{"compound": "ZrSnTe4", "space_group": "Cmc21", "method": "r2SCAN+rVV10", "free path beyond which half of the heat is carried at 300 K by the Boltzmann equation in r2SCAN [nm]": 45.8, "share of the heat-carrying phonons' scattering that is by four-phonon collisions at 300 K by the Boltzmann equation in r2SCAN [%]": 5.4}
{"compound": "AgSeO₄", "space_group": "C2/c, No. 15", "method": "r2SCAN", "free path beyond which half of the heat is carried at 300 K by the Boltzmann equation in r2SCAN [nm]": 19.3, "share of the heat-carrying phonons' scattering that is by four-phonon collisions at 300 K by the Boltzmann equation in r2SCAN [%]": 24.2}
{"compound": "K₃LiIrO₄", "space_group": "C2/c, No. 15", "method": "r2SCAN", "free path beyond which half of the heat is carried at 300 K by the Boltzmann equation in r2SCAN [nm]": 9.1, "share of the heat-carrying phonons' scattering that is by four-phonon collisions at 300 K by the Boltzmann equation in r2SCAN [%]": 19.9}